Calculated properties

Task: estimate the r2SCAN+rVV10 result for Na2SnBi (P4/mmm).
Answer: width of the transparency window above the lowest plasmon 0.00 eV, spectral width of the hyperbolic region 1.17 eV, chroma in the L*a*b* color space 4, lightness L* 88, CIE a* 0.00 and b* color value (+ yellow, − blue) -4